Calculated properties

rev-vdW-DF2 gives SiI2OCH(CH2N(CH3)2)(CH3) adsorbed on Ni/Si-terminated NiSi(111) precovered with 10.4 O per nm² (surface cell area 1.54 nm²) (remark: the surface itself rearranges; the layer rearranges into a lower form than its reference; an adsorbed state may be short-lived; may include a further rebuilding of the surface) a d_max(Si-I) within the adsorbate of 2.49 angstrom.